Relaxed structures from a DFT study of Si on Al's site near the interface of amorphous Al2O3 on amorphous SiO2

They can include metastable forms and reference structures, such as a clean host or a free molecule. Learned potentials proposed many of the starting structures, and made any amorphous part.

A periodic cell (Al103O296Si71, net moment 1 μB), relaxed in HSE06:
470
Lattice="11 11 0 -11 11 0 0 0 24.3453" pbc="T T T"
Al 2.383 19.424 0.041
Al 2.57 3.011 0.148
O -0.945 4.232 0.082
O 3.759 9.107 0.143
Al 5.38 12.101 0.089
Al 2.496 13.954 0.1
Si -3.853 7.562 0.246
Al -5.696 12.073 0.238
O 2.885 17.363 0.188
O 3.126 6.235 0.272
Si 6.965 7.478 0.308
O 0.93 13.203 0.301
Si -2.063 5.319 0.421
O -6.827 8.73 0.356
Si -2.226 16.264 0.43
O 1.141 2.071 0.548
Al -4.953 4.952 0.55
O 4.109 13.273 0.466
O -8.633 10.315 0.63
Al -5.081 15.79 0.641
O 2.279 11.011 0.658
O -6.983 13.216 0.748
Al -10.09 11.298 0.795
Al -0.543 13.985 0.839
Al 0.524 11.571 0.948
Al -0.364 2.926 1.069
O -3.32 4.475 1.137
O 5.945 6.535 1.206
O -4.947 6.644 1.165
Al -0.012 7.408 1.239
O -3.088 8.529 1.223
O 1.446 8.55 1.221
O -3.42 15.402 1.172
O 7.973 8.349 1.291
O -1.292 12.453 1.267
Al -1.255 18.826 1.256
O -1.411 1.624 1.372
Al 3.64 10.297 1.515
O 2.699 4.113 1.611
O -1.459 6.213 1.637
Al -7.165 10.02 1.611
Si 2.545 5.765 1.7
O 5.117 11.269 1.696
O 2.629 14.766 1.738
O -1.541 17.104 1.667
O 1.842 18.987 1.674
O -5.831 11.148 1.767
Al 2.39 17.315 1.913
O 1.012 6.089 2.026
O 5.465 15.171 2.02
Al 4.184 14.038 2.129
O -5.62 15.118 2.162
O -0.153 14.625 2.418
O -10.36 10.838 2.532
Al -7.024 14.149 2.506
O -0.48 8.43 2.616
O 0.473 10.936 2.625
Al -2.439 12.239 2.596
Al 8.502 12.284 2.624
O -0.516 19.549 2.618
O 0.122 3.686 2.655
Al -3.562 9.074 2.814
Al 1.141 9.274 2.836
O -3.465 10.845 2.834
O 7.463 10.861 2.804
Al -3.858 4.17 2.939
Al -0.717 5.249 2.895
Al 5.326 6.744 2.912
Al -5.555 6.81 2.9
Al 7.315 9.108 2.884
O 1.149 16.58 2.911
Al 1.269 20.151 2.867
O 3.511 6.284 2.997
O 5.735 8.412 3.034
O -3.877 13.275 3.035
Al -3.906 15.114 3.017
Al -0.726 16.223 2.995
O -5.198 8.477 3.122
O 2.998 9.893 3.094
O 7.095 13.316 3.094
O -7.92 9.82 3.189
Al 5.893 11.925 3.232
Al 1.497 14.746 3.15
O 3.685 17.443 3.17
Al -5.029 11.833 3.251
O 4.399 13.063 3.587
O -2.22 4.443 3.65
O -6.544 12.882 3.663
O -2.294 15.451 3.7
O 1.634 13.057 3.84
O -4.64 5.616 3.91
O -4.716 16.624 3.938
Al 0.275 0.689 4
Al 0.288 11.963 4.035
O 9.605 12.319 4.045
O -1.441 12.397 4.038
Al 1.13 3.516 4.107
O 2.974 3.814 4.127
O -2.59 8.381 4.111
O 8.352 8.407 4.103
O 1.597 1.814 4.22
O -0.657 6.218 4.329
Al -0.798 7.974 4.302
Al -0.83 19.011 4.348
O 2.724 15.111 4.417
O -0.859 17.287 4.36
O 0.984 8.604 4.51
O 0.978 19.522 4.515
Al 3.81 10.299 4.602
O 5.5 10.868 4.643
Al -7.04 10.135 4.671
O -5.405 10.803 4.693
Al 2.853 5.591 4.771
Al 3.052 16.777 4.77
Al 3.123 13.379 4.943
Al -7.712 13.097 5.038
Al -1.831 5.205 5.306
Al -1.931 16.202 5.352
Al -1.597 2.306 5.482
O -0.082 3.296 5.461
O 0.22 10.935 5.522
O 2.948 11.558 5.533
Al -1.632 13.335 5.513
O -0.118 14.182 5.499
O 0.223 21.771 5.528
O -7.404 8.689 5.632
O 3.545 8.844 5.579
O 4.299 5.601 5.732
Al -4.766 5.933 5.728
O -7.914 11.36 5.664
Al -4.865 16.935 5.742
Al -3.101 8.2 5.797
Al 7.839 8.193 5.804
O 4.419 16.707 5.815
O -2.977 6.367 5.945
Al 1.867 8.344 5.959
O -3.069 17.383 6.006
Al 1.887 19.291 5.967
O -2.538 3.648 6.073
O 7.949 10.017 6.127
O -2.653 14.646 6.074
O 1.986 17.555 6.122
O 1.998 6.631 6.218
O -4.856 7.688 6.245
O 6.032 7.712 6.175
O -1.143 8.306 6.203
O -3.015 10.008 6.158
Al -4.484 11.005 6.238
Al 6.487 11.032 6.178
O -1.198 19.327 6.204
Al 9.676 10.342 6.505
Al -1.304 10.4 6.489
O 6.666 12.674 6.507
Al -9.38 11.082 6.6
Al 1.605 11.162 6.597
O -4.465 12.66 6.585
O -7.523 13.92 6.642
O -0.7 5.474 6.727
O 3.512 13.966 6.658
O -0.74 16.448 6.718
O -1.572 12.196 6.83
O 9.539 12.185 6.787
Al -6.251 8.473 6.938
Al 4.691 8.582 6.869
O -4.955 15.585 6.986
O 6.113 15.569 6.972
Al -0.038 3.948 7.107
Al -3.934 14.165 7.146
Al 7.142 14.174 7.127
Al -0.034 14.908 7.052
Al 4.295 4.513 7.242
Al 4.349 15.535 7.241
O -5.403 9.974 7.269
O 5.586 10.033 7.252
O -9.294 9.452 7.367
O 1.71 9.53 7.353
Al -1.163 6.926 7.608
Al -1.194 17.88 7.63
O 1.285 1.407 7.699
O 1.563 4.225 7.679
O 1.279 12.445 7.734
O 1.535 15.221 7.698
Al 1.845 16.925 7.838
Al 1.853 5.953 7.901
O -0.849 10.447 8.223
O 10.118 10.435 8.234
Al 2.519 13.805 8.245
Al 2.518 2.772 8.251
O 3.569 5.834 8.341
O 3.55 16.856 8.32
Al -0.466 1.264 8.362
O -0.869 3.078 8.399
Al -0.489 12.293 8.361
O -0.881 14.093 8.4
O 0.445 6.945 8.492
O -2.221 8.104 8.541
O 3.998 8.758 8.516
O 0.455 17.924 8.457
O -2.239 19.094 8.541
O -6.99 8.733 8.558
O -2.299 5.672 8.738
O -2.309 16.675 8.74
O -3.674 14.291 8.941
O 7.357 14.28 8.934
O -6.757 14.54 8.927
O 4.264 14.595 8.944
Al -8.559 9.36 9.032
Al 2.431 9.396 9.013
Al -5.282 9.602 9.009
Al 5.703 9.597 8.995
Al -2.057 9.695 9.254
Al 8.924 9.676 9.272
O -3.672 10.375 9.346
O 7.315 10.361 9.337
Al -2.049 15.028 9.339
Al -2.034 4.034 9.352
Al -3.252 6.981 9.401
Al -3.273 17.975 9.409
O -4.772 7.903 9.61
O 6.213 7.902 9.628
O -5.938 11.108 9.724
O 5.056 11.107 9.717
Al -5.202 14.618 9.824
Al 5.828 14.637 9.817
O 1.908 2.709 9.931
O 1.952 13.72 9.948
O -8.571 10.847 9.965
O 2.432 10.857 9.983
Al 3.715 5.337 10.136
O 1.761 5.454 10.141
Al 3.721 16.331 10.114
O -0.159 1.003 10.193
O -0.165 12.027 10.197
O 1.771 16.439 10.168
Al 0.681 17.851 10.236
Al 0.676 6.881 10.262
O 1.906 8.206 10.293
O 1.887 19.188 10.311
O -5.407 16.26 10.386
O 5.616 16.281 10.367
Al -4.331 11.63 10.531
Al 6.666 11.63 10.513
Al -9.417 12.223 10.825
Al 1.584 12.237 10.823
O -1.207 4.158 10.882
O -1.48 9.868 10.864
O 9.507 9.857 10.876
O -2.71 12.217 10.939
O 8.296 12.216 10.898
O -1.275 15.149 10.891
O -3.22 6.731 11.133
O 4.008 6.86 11.122
Al -6.978 10.815 11.109
Al 4.026 10.828 11.113
O -5.086 13.399 11.113
O 5.919 13.401 11.094
O -3.229 17.715 11.139
O 4.002 17.856 11.111
Al -5.143 6.961 11.197
Al 5.86 6.954 11.228
O -0.682 7.26 11.201
Si -1.349 11.414 11.223
Si 9.645 11.406 11.216
O -0.69 18.23 11.161
Al 1.503 3.949 11.254
Al 1.55 14.949 11.282
Si 2.941 7.981 11.605
Si 2.93 18.963 11.622
O 3.306 4.14 11.666
O 3.348 15.15 11.679
O -7.322 9.309 11.866
O 3.705 9.313 11.865
O 5.807 10.921 11.942
O -5.209 10.916 11.952
Si -1.956 7.073 12.148
O -7.93 11.962 12.065
O 3.084 11.965 12.086
Si -1.946 18.055 12.136
O 0.934 2.365 12.188
O -3.395 3.967 12.194
O 0.952 13.369 12.193
O -3.432 14.982 12.284
Si -1.821 4.293 12.376
Si -1.849 15.28 12.394
O 0.895 4.968 12.563
Si -4.585 13.953 12.613
Si 6.447 13.959 12.583
O 0.927 15.951 12.6
O 1.996 7.374 12.741
O -5 7.773 12.746
O -0.805 11.627 12.729
O 10.17 11.632 12.724
O 6.026 7.752 12.791
O 2.004 18.367 12.783
O -1.752 5.748 13.043
O -1.735 16.743 13.046
O -2.44 8.241 13.146
O -2.411 19.237 13.126
Si -0.22 2.016 13.313
Si 3.681 4.014 13.266
Si -0.205 13.017 13.314
O -5.718 14.856 13.329
O 5.337 14.876 13.32
Si 3.732 15.033 13.275
O -1.269 3.206 13.4
O -1.268 14.193 13.402
Si 1.634 5.988 13.536
Si -4.931 11.236 13.512
Si 6.107 11.245 13.498
O -4.174 12.682 13.527
O 6.868 12.691 13.496
Si 1.655 16.973 13.577
Si -7.781 12.092 13.7
Si 3.262 12.109 13.715
Si -3.945 8.403 13.775
Si 7.1 8.407 13.789
O 3.051 5.3 14.021
O -7.907 13.678 13.989
O 3.149 13.696 13.999
O 3.094 16.309 14.04
O -4.128 10.003 14.118
O 6.915 10.014 14.101
O -6.373 11.486 14.193
O 4.675 11.501 14.194
O -8.899 11.201 14.431
O 2.162 11.233 14.487
O 0.678 6.437 14.728
O 0.702 17.379 14.794
O 0.157 1.766 14.851
O 0.184 12.776 14.851
O -4.035 7.684 15.215
O 7.074 7.738 15.257
Si -9.95 11.645 15.584
Si 1.081 11.676 15.608
O 0.251 10.419 16.133
O 0.204 21.411 16.135
Si -0.016 6.546 16.161
Si -0.002 17.522 16.224
O -1.205 5.462 16.355
O -0.634 8.023 16.404
O -0.624 19.004 16.432
O -1.192 16.445 16.471
Si -4.161 7.827 16.81
Si 6.877 7.848 16.848
O -9.143 12.318 16.783
O 1.832 12.371 16.831
O 1.139 6.29 17.246
O 5.411 7.271 17.203
O -3.901 9.408 17.206
Si -0.302 9.37 17.226
Si -0.32 20.363 17.247
O -5.615 7.292 17.266
O 7.074 9.424 17.315
O 1.14 17.288 17.326
O -3.21 6.719 17.499
O 1.727 3.761 17.626
O -2.883 12.194 17.586
O 8.176 12.189 17.602
O -3.19 17.742 17.572
Si -2.175 5.503 17.659
O -2.827 4.005 17.832
O 3.214 8.303 17.849
O 1.663 14.762 17.796
Si -2.17 16.515 17.771
O -7.81 8.334 17.916
O -2.844 15.014 17.944
O -1.564 9.992 17.997
O 9.424 9.964 18.041
Si -3.057 10.576 18.002
Si 1.893 2.239 18.085
Si 7.953 10.597 18.079
Si 1.871 5.252 18.217
O 3.43 5.686 18.24
Si 1.843 13.222 18.181
Si -6.793 7.139 18.324
Si 4.231 7.104 18.257
Si 1.854 16.271 18.331
O 3.414 16.711 18.338
O 0.739 9.038 18.399
O 0.725 20.059 18.421
Si 8.008 13.548 18.546
Si -2.989 13.518 18.589
O -7.68 13.029 18.822
O -1.265 5.995 18.903
Si 2.239 8.986 18.931
O 3.263 13.02 18.926
Si -8.79 9.035 18.983
O -1.286 17.016 19.036
O 0.757 1.747 19.151
O -8.319 10.538 19.227
O 2.726 10.481 19.193
O 0.725 12.622 19.217
O 6.519 13.312 19.171
O -4.424 13.265 19.329
O -3.779 10.69 19.451
O 7.269 10.804 19.546
O 1.123 5.258 19.662
O -1.958 2.557 19.821
O 4.752 7.266 19.799
O -1.893 13.446 19.8
O 1.117 16.323 19.779
O -6.291 7.353 19.865
Si -7.658 11.825 19.908
Si 3.328 11.759 19.94
Si 6.342 12.011 20.141
Si -0.325 5.789 20.195
Si -4.628 11.876 20.161
O 2.375 8.082 20.265
O -6.168 11.479 20.292
O 4.842 11.475 20.279
Si -0.351 16.756 20.331
O 2.312 19.165 20.344
Si 0.796 1.442 20.756
Si 0.748 12.277 20.815
Si 3.718 7.583 21.018
O -1.201 4.794 21.106
O -0.065 7.038 21.139
Si -7.348 7.612 21.076
O -8.627 12.265 21.149
O -1.208 15.661 21.136
O -0.045 0.158 21.219
Si -1.399 3.223 21.206
O 2.327 12.078 21.203
Si -1.416 14.095 21.216
O -0.11 10.992 21.286
O -0.131 17.895 21.419
O 0.087 2.66 21.53
O 6.69 12.469 21.617
O 0.04 13.491 21.602
O -4.18 12.009 21.673
O 4.333 8.785 21.897
O 3.388 17.282 21.93
O 3.476 6.299 21.96
O -6.78 8.764 22.053
O -1.098 20.079 22.171
O -2.389 2.944 22.445
O -1.211 8.933 22.391
O -2.497 13.811 22.379
Si 0.007 7.839 22.529
Si 10.133 10.624 22.523
Si -0.856 10.467 22.64
Si -0.06 18.93 22.644
O 1.437 8.579 22.7
O 8.705 11.336 22.723
Si 7.75 12.622 22.805
Si -3.254 12.473 22.878
O 1.457 19.369 22.959
O -2.14 11.324 23.07
O 2.601 4.077 23.167
O 2.535 15.112 23.202
Si 3.562 5.36 23.258
Si 4.87 9.316 23.299
O 5.144 10.872 23.275
Si 3.464 16.412 23.286
O -4.596 8.384 23.421
Si -5.97 9.225 23.351
O -5.953 10.804 23.452
O -5.925 15.839 23.527
O 4.993 15.973 23.573
O 6.196 8.44 23.672
O -3.008 6.33 23.872
O -0.273 7.027 23.89
O 0.15 10.507 23.937
O -3.124 17.336 23.915
O -0.098 21.719 23.915
Al 1.84 9.458 24.12
O -0.625 18.442 24.078
O -4.155 12.77 24.184
O 6.932 12.8 24.18
O -1.159 15.262 24.203

A periodic cell (Al103O296Si71, charge -1), relaxed in HSE06:
470
Lattice="11 11 0 -11 11 0 0 0 24.3453" pbc="T T T"
Al 2.583 2.977 0.107
O 3.343 6.1 0.109
O 3.858 9.047 0.114
Al -5.661 12.038 0.121
Al 5.437 12.023 0.068
Al 2.521 13.825 0.063
Si 7.091 7.412 0.19
O 0.946 13.077 0.25
Si -3.896 7.553 0.276
O -7.054 8.888 0.255
O 2.989 17.09 0.305
Si -2.081 5.312 0.415
O 4.153 13.171 0.411
Si -2.1 16.213 0.358
O 1.077 2.163 0.515
Al -4.955 15.684 0.48
Al 6.013 15.935 0.558
O -8.815 10.562 0.678
O 2.355 10.928 0.704
O -6.979 13.123 0.651
Al -0.485 13.908 0.827
Al -10.417 11.476 0.934
Al 0.585 11.471 0.979
Al -0.363 3.037 1.098
O 6.077 6.44 1.05
O -3.295 15.343 1.077
O -3.337 4.528 1.219
O -5.01 6.634 1.164
Al 0.301 7.14 1.24
O 8.065 8.305 1.193
O -3.046 8.453 1.242
O 1.601 8.469 1.231
Al -1.166 18.794 1.201
O -1.235 12.384 1.3
O -1.202 1.543 1.447
Si 2.499 5.761 1.488
Al -7.271 10.203 1.542
Al 3.721 10.178 1.541
O 1.757 19.087 1.548
O 2.717 4.055 1.574
O -1.316 6.1 1.621
O -5.74 11.05 1.611
O -1.451 17.071 1.606
O 5.171 11.201 1.682
O 2.598 14.517 1.733
Al 2.363 17.434 1.869
O -5.496 14.965 1.962
O 5.407 15.091 1.977
Al 4.178 13.896 2.088
Al -6.917 14.029 2.391
O -0.132 14.589 2.4
Al -2.408 12.203 2.609
Al 8.559 12.27 2.646
O -0.523 19.583 2.577
O -0.08 3.84 2.693
O 3.654 6.246 2.746
Al 5.4 6.734 2.696
O -0.237 8.103 2.65
O 0.505 10.79 2.65
O -10.395 10.933 2.67
O 5.804 8.399 2.827
Al -3.502 9.034 2.819
Al 7.396 9.076 2.782
O -3.424 10.8 2.8
O 7.546 10.829 2.773
Al -5.617 6.839 2.9
Al 1.253 9.137 2.876
Al -3.883 15.066 2.926
O 1.191 16.561 2.862
Al 1.241 20.229 2.85
Al -4.034 4.117 2.983
O -3.863 13.217 3.026
O 7.086 13.256 3.011
Al -0.699 16.189 2.967
Al -1.175 5.185 3.066
O -7.941 9.849 3.124
O 3.07 9.803 3.134
Al 1.516 14.699 3.127
O -5.11 8.444 3.157
Al -5.013 11.731 3.161
Al 5.922 11.851 3.218
O 3.616 17.558 3.172
O -6.67 12.536 3.446
O 4.42 12.994 3.59
O -2.295 15.449 3.648
O -2.49 4.36 3.85
O -4.762 16.609 3.818
O -4.813 5.575 3.892
O 1.61 13.02 3.896
Al 0.312 11.865 4.03
O -1.402 12.361 4.046
O -7.247 14.711 4.025
Al 0.297 0.863 4.103
O -1.411 1.425 4.11
O -2.47 8.42 4.107
O 8.368 8.401 4.066
Al 0.854 3.74 4.236
O 1.559 2.12 4.255
Al 3.299 5.358 4.311
O -0.832 17.278 4.318
Al -0.825 19.008 4.311
O -0.857 6.146 4.441
Al -0.715 7.906 4.352
O 2.742 15.098 4.383
O 1.634 5.208 4.498
O 0.95 19.571 4.481
O 1.042 8.574 4.595
Al -7.07 10.28 4.596
O 5.524 10.771 4.616
Al 3.817 10.246 4.667
O -5.371 10.771 4.667
Al 2.986 16.794 4.716
Al -7.657 13.206 4.936
Al 3.134 13.368 4.944
Al -1.92 16.194 5.316
Al -1.623 13.349 5.493
O -0.17 14.297 5.469
Al -1.758 2.34 5.592
O -0.29 3.431 5.58
Al -1.964 5.208 5.551
O -7.45 8.835 5.585
O -10.74 10.851 5.562
O 0.263 10.931 5.558
O -7.945 11.486 5.607
O 2.992 11.559 5.557
Al -4.886 17.002 5.626
O 4.232 5.864 5.675
Al -4.887 5.961 5.714
O 3.514 8.82 5.7
Al -3.134 8.195 5.763
Al 7.856 8.2 5.768
O 4.31 16.753 5.824
O -3.149 6.397 5.876
O -3.093 17.382 5.889
Al 1.874 19.369 5.928
O -2.673 14.65 6.041
Al 1.818 8.45 6.131
O 7.989 10.012 6.113
Al 6.515 10.996 6.136
O 1.935 17.627 6.074
O -4.945 7.753 6.172
O 6.064 7.766 6.168
O -1.084 8.389 6.208
O -3.02 9.998 6.161
Al -4.478 11.017 6.212
O -1.183 19.324 6.195
O -2.612 3.678 6.299
O 6.757 12.667 6.28
Al -1.298 10.387 6.485
Al 9.705 10.361 6.532
O -4.496 12.679 6.538
Al -9.342 11.15 6.624
Al 1.632 11.256 6.637
O -7.579 14.047 6.604
O 3.462 13.98 6.674
O -0.767 16.498 6.718
O -1.557 12.2 6.804
O 9.531 12.179 6.832
O -5.039 15.614 6.816
Al -6.289 8.579 6.875
Al 4.713 8.567 6.949
O 5.991 15.525 6.93
O -0.92 5.587 6.961
Al 4.213 4.667 7.116
O 1.272 7.15 7.079
Al -4.008 14.211 7.065
Al -0.068 14.951 7.054
Al 6.989 14.124 7.163
Al 4.26 15.575 7.242
Al -0.171 4.075 7.259
O -5.411 10.037 7.278
O 5.606 10.059 7.262
O -9.285 9.505 7.364
O 1.749 9.71 7.468
Al -0.612 7.196 7.606
Al -1.177 17.934 7.636
O 1.288 1.458 7.719
O 1.479 4.295 7.74
O 1.235 12.538 7.74
O 1.5 15.284 7.701
Al 1.822 16.99 7.769
Al 2.477 2.862 8.203
O 3.586 5.996 8.213
O -0.887 10.448 8.232
Al 1.759 5.96 8.322
O 10.152 10.446 8.268
Al 2.468 13.864 8.277
O 3.494 16.903 8.325
Al -0.457 1.289 8.382
Al -0.528 12.308 8.358
O -0.92 14.12 8.39
O -0.938 3.06 8.497
O -6.992 8.749 8.528
O 0.464 17.959 8.466
O -2.042 7.978 8.579
O 4.036 8.832 8.601
O -2.209 19.144 8.568
O -2.331 16.72 8.714
O -2.913 5.313 8.868
O -3.721 14.332 8.865
O -6.753 14.719 8.926
Al -8.549 9.381 9.027
Al -5.267 9.558 8.994
Al 5.721 9.701 9.022
O 7.137 13.935 8.958
O 4.168 14.648 8.981
O 0.17 6.511 9.086
Al 2.439 9.399 9.099
Al -2.041 9.608 9.268
Al 8.932 9.729 9.308
O 7.339 10.46 9.347
Al -2.101 15.061 9.302
Al -2.235 3.863 9.445
Al -3.193 6.897 9.361
O -3.658 10.307 9.356
Al -3.264 18.023 9.403
O -4.735 7.86 9.55
O 6.253 7.985 9.644
O -5.921 11.074 9.739
O 5.079 11.258 9.692
Al -5.19 14.638 9.824
O 1.993 2.706 9.922
Al 3.905 5.44 9.948
Al 5.738 14.634 9.855
O -8.547 10.863 9.973
O 2.424 10.882 10.031
O 1.909 13.749 9.979
O 2.074 5.405 10.088
Al 3.686 16.373 10.124
O -0.114 1.036 10.22
O -0.187 12.046 10.191
O 1.766 16.455 10.237
Al 0.705 17.876 10.241
O -5.283 16.323 10.322
O 1.894 19.224 10.316
O 1.939 8.117 10.361
O 5.554 16.264 10.441
Al -4.325 11.578 10.527
Al 6.697 11.787 10.481
Al 0.692 6.674 10.737
Al -9.386 12.249 10.826
Al 1.555 12.255 10.838
O -1.373 4.155 10.941
O -1.506 9.887 10.876
O 9.487 9.947 10.922
O -2.737 12.241 10.895
O 8.339 12.343 10.904
O -1.393 15.164 10.885
O -3.138 6.861 11.138
O 4.107 6.856 11.121
Al -6.981 10.818 11.122
Al 4.061 10.923 11.085
O -5.098 13.445 11.141
O -3.189 17.779 11.137
O 4.007 17.911 11.081
Al 1.718 3.961 11.215
Al -5.11 6.967 11.155
Al 5.932 7.015 11.242
Si -1.38 11.432 11.201
Si 9.665 11.496 11.237
O 5.881 13.478 11.207
O -0.654 18.271 11.176
Al 1.544 14.962 11.328
O -0.564 7.498 11.552
Si 3.066 8.009 11.594
Si 2.931 18.985 11.633
O 3.853 9.345 11.734
O 3.39 4.04 11.795
O 3.313 15.15 11.764
O -7.355 9.341 11.924
O 5.862 10.993 11.913
O -5.217 10.924 11.969
O -7.957 11.96 12.096
O 3.086 11.997 12.096
Si -1.911 18.093 12.143
O 0.977 2.518 12.196
O 0.987 5.369 12.204
Si -1.949 7.18 12.243
O 0.924 13.366 12.217
O -3.471 4.035 12.422
Si -1.9 4.355 12.445
O -3.489 15.028 12.387
Si -1.9 15.304 12.408
O 0.874 15.945 12.637
O -5.03 7.781 12.712
O -0.872 11.654 12.718
O 10.21 11.756 12.733
Si -4.613 13.953 12.665
Si 6.377 14.002 12.708
O 6.07 7.764 12.824
O 2.005 18.349 12.774
O 2.259 7.504 12.893
O -1.741 16.771 13.045
O -1.776 5.81 13.09
O -2.363 19.282 13.131
Si -0.172 2.135 13.324
O -2.499 8.294 13.266
Si -0.249 13.022 13.319
Si 3.674 3.929 13.379
O -1.29 14.219 13.408
Si 3.66 15.023 13.362
O -1.189 3.343 13.465
Si 1.695 6.101 13.494
Si -4.952 11.228 13.534
Si 6.103 11.259 13.489
O -4.174 12.659 13.542
O -5.728 14.791 13.495
O 5.258 14.875 13.473
O 6.836 12.713 13.577
Si 1.608 16.983 13.591
Si -7.812 12.041 13.736
Si 3.237 12.095 13.725
Si -4.028 8.394 13.797
Si 7.152 8.437 13.8
O 2.927 5.2 14.067
O 6.917 10.033 14.104
O -7.939 13.608 14.108
O 3.084 13.667 14.066
O 3.008 16.295 14.124
O -4.21 9.983 14.178
O -6.395 11.461 14.213
O 4.651 11.465 14.173
O -8.932 11.133 14.445
O 2.126 11.194 14.458
O 0.619 6.422 14.615
O 0.646 17.448 14.783
O 0.222 1.823 14.852
O 0.134 12.736 14.852
O -4.176 7.616 15.202
O 7.172 7.754 15.262
Si -9.98 11.628 15.58
Si 1.05 11.634 15.584
Si -0.002 6.49 16.092
O 0.238 10.373 16.129
O 0.102 21.428 16.102
Si -0.035 17.523 16.225
O -1.184 5.407 16.31
O -0.597 7.963 16.391
O -1.228 16.444 16.447
O -0.646 18.999 16.493
Si -4.183 7.766 16.796
Si 6.9 7.833 16.84
O -9.163 12.216 16.821
O 1.82 12.324 16.799
O 1.198 6.179 17.11
O 5.403 7.283 17.102
Si -0.298 9.313 17.219
O -3.904 9.352 17.151
O -5.589 7.19 17.329
O 7.104 9.398 17.337
O 1.116 17.236 17.307
Si -0.316 20.377 17.259
O -3.169 6.691 17.443
O 1.753 3.67 17.643
Si -2.141 5.476 17.623
O -2.862 12.14 17.574
O 8.187 12.158 17.584
O -3.228 17.696 17.595
O -2.798 3.98 17.815
O 3.18 8.237 17.785
O 1.597 14.696 17.796
Si -2.194 16.472 17.756
O -7.778 8.262 17.928
O -2.852 14.964 17.907
O -1.577 9.915 17.979
Si -3.066 10.514 17.957
Si 1.905 2.149 18.114
Si 1.913 5.191 18.147
O 9.449 9.95 18.109
Si 7.974 10.576 18.096
O 3.472 5.634 18.16
Si 4.242 7.072 18.172
Si 1.821 13.155 18.16
Si -6.799 7.035 18.344
Si 1.828 16.208 18.305
O 3.393 16.619 18.288
O 0.738 8.988 18.403
O 0.798 20.122 18.377
Si 8.028 13.521 18.522
Si -2.957 13.472 18.57
O -7.661 12.945 18.834
O -1.22 5.991 18.852
Si 2.251 8.929 18.902
O 3.252 12.975 18.893
Si -8.744 8.984 18.994
O -1.302 16.946 19.024
O 2.763 10.421 19.137
O 0.782 1.654 19.197
O 0.731 12.503 19.195
O 6.539 13.3 19.152
O -8.206 10.447 19.324
O -3.836 10.608 19.377
O -4.367 13.214 19.351
O 1.169 5.269 19.59
O 7.295 10.799 19.559
O 4.796 7.26 19.697
O -1.926 2.513 19.784
O -1.831 13.442 19.754
O 1.117 16.29 19.762
O -6.324 7.19 19.894
Si 3.341 11.704 19.894
Si -7.616 11.785 19.966
Si -0.276 5.776 20.145
Si 6.349 12.002 20.125
O 2.424 8.032 20.234
O 4.859 11.441 20.227
Si -4.578 11.814 20.162
Si -0.348 16.723 20.311
O 2.295 19.057 20.32
O -6.124 11.525 20.395
Si 0.823 1.384 20.81
Si 0.773 12.193 20.801
O -1.146 4.759 21.032
Si 3.784 7.515 20.952
O -0.015 6.997 21.127
Si -7.378 7.514 21.095
Si -1.388 3.199 21.166
O 2.354 11.992 21.171
O -8.597 12.243 21.189
Si -1.358 14.056 21.189
O -1.161 15.628 21.157
O 0.047 0.084 21.34
O -0.077 10.919 21.313
O -0.144 17.916 21.345
O 0.07 2.599 21.543
O -3.988 11.835 21.626
O 6.66 12.462 21.61
O 0.095 13.44 21.555
O 3.594 6.168 21.809
O 4.384 8.699 21.866
O -6.767 8.72 21.972
O 3.332 17.24 22.012
O -1.183 20.052 22.194
O -2.43 13.739 22.347
O -2.436 2.978 22.367
O -1.144 8.845 22.447
Si 0.086 7.752 22.547
Si 10.114 10.581 22.578
Si -0.073 18.931 22.581
O 1.513 8.501 22.706
Si -0.785 10.381 22.685
O 8.738 11.391 22.683
Si 7.744 12.645 22.768
O 1.419 19.495 22.85
Si -3.158 12.39 22.859
O 2.722 3.959 23.063
Si 3.717 5.224 23.113
O -2.037 11.267 23.146
O 5.253 10.793 23.239
O 2.612 14.969 23.155
Si -6.057 9.237 23.303
Si 4.954 9.241 23.255
O -5.994 10.821 23.3
O -5.758 15.697 23.334
Si 3.501 16.296 23.324
O -4.689 8.405 23.511
O 5.07 15.902 23.502
O 6.299 8.368 23.568
O -2.969 17.286 23.809
O -3.021 6.34 23.895
O -0.151 6.894 23.889
O 0.243 10.407 23.961
O -0.517 18.386 24.03
O -0.209 21.591 24.035
Al 1.927 9.391 24.123
O -4.111 12.724 24.112
O 6.978 12.777 24.174
O -1.028 15.199 24.157
O -1.063 4.162 24.338
Al -8.864 8.877 24.337
